When the (010) face of monoclinic BiScLi2S4 (No. 12) (9.5 Å thick layer) is calculated with PET-OMat-S+D3(BJ) (machine-learned potential), the E_surf is 0.96 J m⁻². When the (10-10) surface of D019 MoCo3 (P63/mmc) (8.8 Å film) is calculated with GGA-PBE, the E_surf is 2.79 J m⁻². When the (10-10) face of h-MgO (9.1 Å thick layer) is calculated with GGA-PBE, the E_surf is 1.07 J m⁻². Measurements on MgO (Fm-3m) find a mean surface energy of 1 J/m² (298 K). When the (0001) face of rhombohedral Rh2O3 (No. 167) (9.2 Å thick layer) is calculated with GGA-PBEsol, the E_surf is 1.52 J m⁻². We ran LAK on the (11-20) face of rhombohedral NaNCO (No. 160) (6.9 Å thick layer) (remark: doubtful: it includes the strain energy of another functional's geometry) and found that its E_surf is 0.32 J m⁻². We ran GGA-PBE on the (110) face of B2 AlIr (No. 221) (14.8 Å thick layer) (remark: doubtful: it includes the strain energy of another functional's geometry) and found that its E_surf is 1.86 J m⁻². When the (100) face of monoclinic Al4Ti (No. 12) (3.6 Å thick layer) is calculated with GGA-PBE, the E_surf is 1.44 J m⁻². When the (001) face of orthorhombic NbTa2Ge6 (No. 21) (20.4 Å thick layer) is calculated with r²SCAN (remark: doubtful: it includes the strain energy of another functional's geometry), the E_surf is 1.89 J m⁻². We ran GGA-PBE on the (0001) face of corundum-type In2O3 (No. 167) (9.7 Å thick layer) (remark: doubtful: it includes the strain energy of another functional's geometry) and found that its E_surf is 1.09 J m⁻². We ran GGA-PBE on the (010) surface of Cu2GaAlO4 (C2/m) (5.9 Å film) and found that its E_surf is 0.96 J m⁻². We ran CHGNet 0.3.0 (machine-learned potential) on the (010) surface of BaGa2As2 (P21/c) (9.9 Å film) and found that its E_surf is 0.31 J m⁻². We ran vdW-DF2 on the (0001) face of C40 TaSi2 (No. 181) (6.6 Å thick layer) (remark: doubtful: it includes the strain energy of another functional's geometry) and found that its E_surf is 1.89 J m⁻². When the (010) surface of Cd2SnO4 (Pbam) (5.0 Å film) is calculated with MACE-MPA-0 (machine-learned potential), the E_surf is 0.82 J m⁻². When the (010) face of orthorhombic InNi2Sb (No. 31) (18.3 Å thick layer) is calculated with PET-OMat-S (machine-learned potential), the E_surf is 1.01 J m⁻². When the (100) face of orthorhombic CoFeB2 (No. 31) (4.5 Å thick layer) is calculated with GGA-PBEsol, the E_surf is 3.45 J m⁻². When the (110) face of tetragonal HfTi2CN2 (No. 139) (4.4 Å thick layer) is calculated with r²SCAN, the E_surf is 1.59 J m⁻².